Task: estimate the r2SCAN shifted to the HSE06 gap result for NpNa2GeO6 in #84.
Answer: direct optical absorption onset E_onset at 1 μm⁻¹ 4.38 eV, computed energy difference ΔE (absorption onset minus band gap) 0.37 eV, direct optical absorption onset E_onset at 10 μm⁻¹ 5.41 eV, optical absorption coefficient for vertical transitions at a wavelength of 589 nm 0.00 per μm and theoretical maximum power conversion efficiency of a 0.5 μm thick solar cell from direct absorption 0.0 %

Q: What does r2SCAN shifted to the HSE06 gap give for GeSi3O8 in #154?
A: The direct optical absorption onset E_onset at 1 μm⁻¹ is 7.62 eV, the computed energy difference ΔE (absorption onset minus band gap) is 0.65 eV, the direct optical absorption onset E_onset at 10 μm⁻¹ is 8.28 eV, the optical absorption coefficient for vertical transitions at a wavelength of 589 nm is 0.00 per μm and the theoretical maximum power conversion efficiency of a 0.5 μm thick solar cell from direct absorption is 0.0 %.

Q: What does r2SCAN+rVV10 shifted to the HSE06 gap give for C9H10BrIO in #2?
A: The direct optical absorption onset E_onset at 1 μm⁻¹ is 4.06 eV, the computed energy difference ΔE (absorption onset minus band gap) is 0.45 eV, the direct optical absorption onset E_onset at 10 μm⁻¹ is 4.40 eV, the optical absorption coefficient for vertical transitions at a wavelength of 589 nm is 0.00 per μm and the theoretical maximum power conversion efficiency of a 0.5 μm thick solar cell from direct absorption is 0.3 %.

Q: What does r2SCAN shifted to the HSE06 gap give for CuBaF5 in #74?
A: The direct optical absorption onset E_onset at 1 μm⁻¹ is 4.03 eV, the computed energy difference ΔE (absorption onset minus band gap) is 0.55 eV, the direct optical absorption onset E_onset at 10 μm⁻¹ is 4.09 eV, the optical absorption coefficient for vertical transitions at a wavelength of 589 nm is 0.00 per μm and the theoretical maximum power conversion efficiency of a 0.5 μm thick solar cell from direct absorption is 0.4 %.

Task: estimate the r2SCAN+rVV10 shifted to the HSE06 gap result for C7H7NO3S in #2.
Answer: direct optical absorption onset E_onset at 1 μm⁻¹ 2.99 eV, computed energy difference ΔE (absorption onset minus band gap) 0.07 eV, direct optical absorption onset E_onset at 10 μm⁻¹ 3.06 eV, optical absorption coefficient for vertical transitions at a wavelength of 589 nm 0.00 per μm and theoretical maximum power conversion efficiency of a 0.5 μm thick solar cell from direct absorption 4.0 %

Q: What does r2SCAN+rVV10 shifted to the HSE06 gap give for Tl5NaBr6 in #12?
A: The direct optical absorption onset E_onset at 1 μm⁻¹ is 3.16 eV, the computed energy difference ΔE (absorption onset minus band gap) is 0.10 eV, the direct optical absorption onset E_onset at 10 μm⁻¹ is 3.82 eV, the optical absorption coefficient for vertical transitions at a wavelength of 589 nm is 0.00 per μm and the theoretical maximum power conversion efficiency of a 0.5 μm thick solar cell from direct absorption is 3.0 %.

Q: What does r2SCAN shifted to the HSE06 gap give for Ca4EuO10B3 in #8?
A: The direct optical absorption onset E_onset at 1 μm⁻¹ is 3.57 eV, the computed energy difference ΔE (absorption onset minus band gap) is 0.09 eV, the direct optical absorption onset E_onset at 10 μm⁻¹ is 5.97 eV, the optical absorption coefficient for vertical transitions at a wavelength of 589 nm is 0.00 per μm and the theoretical maximum power conversion efficiency of a 0.5 μm thick solar cell from direct absorption is 0.7 %.

Task: estimate the r2SCAN shifted to the HSE06 gap result for NpLaF6 in #44.
Answer: direct optical absorption onset E_onset at 1 μm⁻¹ 4.22 eV, computed energy difference ΔE (absorption onset minus band gap) 0.10 eV, direct optical absorption onset E_onset at 10 μm⁻¹ 6.26 eV, optical absorption coefficient for vertical transitions at a wavelength of 589 nm 0.00 per μm and theoretical maximum power conversion efficiency of a 0.5 μm thick solar cell from direct absorption 0.0 %